First-principles data

At the PBE level, Zn2MnLa (space group P4/mmm, No. 123) (-2% uniaxial strain along [100]) shows a magnetic moment of 0.80 μB/atom.

At the SCAN level, VAlN2H (space group P-6m2, No. 187) shows a magnetic moment of 0.17 μB/atom.

According to PBEsol, CuCoLi2O4 (space group I-4m2, No. 119) has a magnetic moment of 0.15 μB/atom.

At the WC level, Pd2GdP2 (space group I4/mmm, No. 139) (on the lattice of CaPd2P2) shows a magnetic moment of 1.38 μB/atom.

At the PBE+U level, NiZnSn2O6 (space group R3) shows a magnetic moment of 0.00 μB/atom.

According to LDA, ilmenite-type manganese metastannate (space group R-3, No. 148) (-0.75% biaxial strain in the (0001) plane) has a magnetic moment of 0.00 μB/atom.

At the PBEsol level, Fe2Y2O3S3 (space group P-4m2, No. 115) shows a magnetic moment of 0.40 μB/atom.

At the PBEsol level, CuCs2F6 (space group Fm-3m, No. 225) shows a magnetic moment of 0.11 μB/atom.

According to PBEsol, CrTiNb2N4 (space group P2/m, No. 10) (on the lattice of Hf2TiCrN4) has a magnetic moment of 0.00 μB/atom.

At the PBE+U level, cobalt gallate (space group Fd-3m, No. 227) shows a magnetic moment of 0.00 μB/atom.

According to PBE, Ga3Co2Ir (space group P4/mmm, No. 123) (at 9 GPa) has a magnetic moment of 0.09 μB/atom.

At the r2SCAN level, ReSbBr (space group P-6m2, No. 187) shows a magnetic moment of 0.48 μB/atom.

At the PBE level, iron phosphorus trisulfide (space group C2/m, No. 12) (remark: not the ground state) shows a magnetic moment of 0.00 μB/atom.

At the PBEsol level, NiPt7 (space group P2/m, No. 10) (-1% biaxial strain in the (001) plane) shows a magnetic moment of 0.19 μB/atom.

According to r2SCAN, Ba2H6CoO6 (space group P2_1/c, No. 14) (+1.2% biaxial strain in the (010) plane) has a magnetic moment of 0.20 μB/atom.

According to PBE, Ta4Nb2Ni7 (space group R-3m) has a magnetic moment of 0.00 μB/atom.

At the PBE level, Ca2RuNbO6 (space group P4/mmm) shows a magnetic moment of 0.11 μB/atom.

According to PBE, FePd3 (space group Pm-3m, No. 221) (on the lattice of Ni3Fe) has a magnetic moment of 0.96 μB/atom. Experimentally, unstrained FePd3 (Cu3Au type, Pm-3m) has a saturation moment per atom of 1.06 μB (300 K).

At the PBE level, Ru6MnSc4Ge6 (space group Im-3m, No. 229) shows a magnetic moment of 0.16 μB/atom.

At the PBEsol level, Pd6PtCo7 (space group P4/mmm, No. 123) (at 12 GPa) shows a magnetic moment of 1.07 μB/atom.

At the vdW-DF2 level, Ag2NiGeO4 (space group Pmm2) shows a magnetic moment of 0.12 μB/atom.

According to PBEsol, bismuth ferrite (space group R3c, No. 161) (-1.5% biaxial strain in the (0001) plane) (remark: not the ground state) has a magnetic moment of 0.62 μB/atom. Measurements on BiFeO3 (perovskite) find a saturation moment per atom of 0.01 μB (in a saturating field, 5 K, weak ferromagnetism of canted antiferromagnet, epitaxial film, SQUID magnetometry).

At the LDA level, hcp Ni (space group P63/mmc) shows a magnetic moment of 0.62 μB/atom. As measured, Ni (fcc, Fm-3m) has a saturation moment per atom of 0.604 μB.

According to r2SCAN, Ni3PdK2O6 (space group C2/m, No. 12) has a magnetic moment of 0.00 μB/atom.

According to PBE, BiGaFe6 (space group P-6m2, No. 187) (spins alternating (0001) planes) has a magnetic moment of 0.03 μB/atom.

At the PBEsol level, PbMnO3 (space group R3c, No. 161) (remark: not the ground state) shows a magnetic moment of 0.60 μB/atom.

At the PBE level, TlCo3N (space group Pm-3m, No. 221) (spins ferromagnetic) shows a magnetic moment of 0.58 μB/atom.

At the AM05 level, CoPtB (space group Ima2) shows a magnetic moment of 0.19 μB/atom.

According to HSE03, SbFeO2F2 (space group C2/c, No. 15) (at 8 GPa) has a magnetic moment of 0.00 μB/atom.

At the PBE level, MnCoPd2 (space group Pmmm) (+2.4% biaxial strain in the (100) plane, other dimensions held) shows a magnetic moment of 1.62 μB/atom.

According to PBE+U, Sn4RuGd (space group I4/mcm, No. 140) has a magnetic moment of 0.00 μB/atom.

At the PBEsol level, Pt3Mn (space group Pm-3m, No. 221) (on the lattice of MnNi3) shows a magnetic moment of 0.90 μB/atom. In the lab, unstrained Pt3Mn (Cu3Au type, Pm-3m) shows a saturation moment per atom of 1.01 μB (0 K, ordered state).